Simulation summary

[PBEsol+D3] In5GaSb5As (space group P3m1): theoretical E_gap = 0.00 eV
[PBEsol+SOC] Ca3HfMn2O9 (space group P-3m1): total magnetic moment per atom = 0.00 μB/atom
[LDA] BaHgAsF (space group P4/nmm), at 3 GPa: average volume per atom = 20.8 Å³/atom
[PBEsol] Fe2CoPdNi4 (space group P4/mmm): lowest zone-centre optic mode frequency (negative when imaginary) = 141.3 cm-1
[HSE06+D3] C2ZnN2S2 (space group C2/m), at 0.5 GPa: average volume per atom = 16.8 Å³/atom
[SG4] ZrHf2Al4 (space group I4/mmm), on the lattice of ZrTa2Al4: reflectance R at λ = 589 nm = 52.35 %, index of refraction n for 589 nm light = 3.420, extinction coefficient at 589 nm = 3.028, index of refraction n for 193 nm light = 1.578, extinction coefficient at 193 nm = 2.639
[MACE-MPA-0 (machine-learned potential)] MnPtO3 (space group R-3): average volume per atom = 11.9 Å³/atom
[LDA] Zr2VReGe2 (space group P-4m2) (remark: without LO-TO splitting): highest optical phonon frequency at Γ = 302 cm-1